First-principles data

DFT-HSE06 predicts that a magnesium–lithium defect pair (Mg_Si–Li_i) in α-quartz SiO2 [P3_221] (charge 0, spin 1/2, about C1 symmetry) has a summed spin population Σρ(Li) of 0.00 electrons, a summed spin population Σρ(Mg) of 0.00 electrons, a summed spin population Σρ(O) of 1.01 electrons and a summed spin population Σρ(Si) of -0.01 electrons. PBEsol on HSE06 geometries predicts that Si on Al's site next to Si on Al's site in α-Al2O3 [R-3c] (charge -1, spin 1/2, about C3 symmetry, nucleus: Si with 3 O at 1.63 Å and 1 Si at 2.15 Å, part of the defect, 2.15 Å from the atom with the most spin) (remark: this charge is never the stable one; the isotropic part lacks core polarization) has a ²⁹Si Fermi contact term of -13.1 MHz and a ²⁹Si dipolar hyperfine coupling T (A∥ = a_iso + 2T) of -1.55 MHz. r2SCAN+rVV10 predicts that cation–anion co-doped tetragonal Hf0.5Zr0.5O2 (P42/nmc) with Y on 3.12% of cation sites and F on 1.56% of anion sites (stress-free, one quasi-random Zr16Hf15YO63F cell) (remark: not checked against measurements) has a bulk modulus (Voigt–Reuss–Hill average) of 194 GPa and a GH of 72 GPa. r2SCAN+rVV10 predicts that the reaction Y-O + NH3 → Y-NH2 + H-O of one molecule with one Y-O bond in Y2Si2O7 with an amorphous structure (at one 2.3 Å bond picked as typical, with the attacked Y bonded to 7 O, and the leaving O to 1 Si and 3 Y at angles of 98°, 105° and 129° to the bond) (remark: a learned potential made the glass; other bonds change too; the attacked bond doesn't fully break) has a ZPE of the transition state minus that of the free gas and the empty glass of 0.06 eV and a zero-point energy correction to the reaction energy (relative to the free gas and the empty glass) of 0.09 eV.